DFT results

Sn6SSe5 in C2/m, (010) surface, 18.9 Å film
functional: DFT-LDA
remark: doubtful: it includes the strain energy of another functional's geometry
surface energy: 0.5 J/m2

trigonal Hf2CN4 (10-11) in P-3m1, 8.5-Å-thick slab
functional: HSE
surface energy: 0.9 J/m2

tetragonal ordered HgSe0.5Te0.5 (100) in P-4m2, 20.2-Å-thick slab
functional: Stillinger-Weber (force field)
surface energy: 0.5 J/m2

trigonal Sn4CuAuCo2 (10-10) in P-3m1, 10.5-Å-thick slab
functional: r2SCAN+SOC
remark: doubtful: it includes the strain energy of another functional's geometry
surface energy: 1.1 J/m2

orthorhombic MoYN3 (110) in Pmc2_1, 12.1-Å-thick slab
functional: r²SCAN
surface energy: 1.4 J/m2

trigonal Cu3NiSr2Si2 (11-20) in P3m1, 4.1-Å-thick slab
functional: r2SCAN+rVV10
surface energy: 1.3 J/m2

tetragonal GaZnAu2La (100) in I-4m2, 6.5-Å-thick slab
functional: GGA-PBEsol
surface energy: 1.2 J/m2

hexagonal IrLaGe (11-20) in P6_3/mmc, 4.3-Å-thick slab
functional: r²SCAN
surface energy: 1.1 J/m2

trigonal BiIn2Ni2 (11-20) in P3m1, 4.4-Å-thick slab
functional: GGA-PBEsol
surface energy: 0.7 J/m2

hexagonal CuNi (10-10) in P6_3/mmc, 4.3-Å-thick slab
functional: DFT-LDA
remark: doubtful: it includes the strain energy of another functional's geometry
surface energy: 2.6 J/m2

tetragonal AgZrHf (100) in I4mm, 6.4-Å-thick slab
functional: MACE-MPA-0 (machine-learned potential)
surface energy: 1.6 J/m2

monoclinic In2Tl3I5 (110) in C2/m, 9.2-Å-thick slab
functional: PET-OMat-S (machine-learned potential)
surface energy: 0.1 J/m2

orthorhombic YSO (110) in Cmce, 7.7-Å-thick slab
functional: r²SCAN
surface energy: 1.2 J/m2

ScNiAl4 in P21/m, (110) surface, 7.6 Å film
functional: r2SCAN+rVV10
surface energy: 1.9 J/m2

BaNiCu2 in R3m, (11-20) surface, 4.2 Å film
functional: r²SCAN
surface energy: 1.0 J/m2

tetragonal Ga2PtIrBa (100) in P4/nmm, 10.9-Å-thick slab
functional: DFT-LDA
remark: doubtful: it includes the strain energy of another functional's geometry
surface energy: 1.2 J/m2

orthorhombic VTi2WO8 (100) in Cmmm, 9.8-Å-thick slab
functional: MACE-MPA-0 (machine-learned potential)
remark: not the ground state
surface energy: 0.7 J/m2

CaSc2Pd2 in P4/mbm, (100) surface, 3.9 Å film
functional: r2SCAN+SOC
remark: doubtful: it includes the strain energy of another functional's geometry
surface energy: 1.2 J/m2

tetragonal PtTa (101) in P4/mmm, 18.4-Å-thick slab
functional: r²SCAN
surface energy: 2.4 J/m2

rhombohedral CuNiSrSi (11-20) in R3m, 4.0-Å-thick slab
functional: GGA-PBEsol
surface energy: 1.3 J/m2

tetragonal RhRu4Ti5 (110) in P4/mmm, 6.5-Å-thick slab
functional: PET-OMAD-S (machine-learned potential)
surface energy: 2.4 J/m2

orthorhombic Ca2CdAsBi (010) in Cmc2_1, 8.1-Å-thick slab
functional: DFT-LDA
surface energy: 0.8 J/m2

orthorhombic Sn3Au3K (100) in Pmmn, 11.6-Å-thick slab
functional: GGA-PBEsol
surface energy: 0.6 J/m2

Mo2CoB2 in Immm, (100) surface, 6.3 Å film
functional: GGA-PBEsol
surface energy: 4.2 J/m2